Simulation summary

clean AlN(10-10) surface, ordered monolayer of the carboxylic acid C8H8O2 (R-COOH → RCOO* + H*, R = benzyl, H* on a surface anion), Γ = 2.59 molecules nm⁻², 2/cell
functional: rev-vdW-DF2
avg. no. of bonds to substrate: 2 per molecule
average length of the bonds between the molecule's oxygen and surface aluminum: 1.89 Å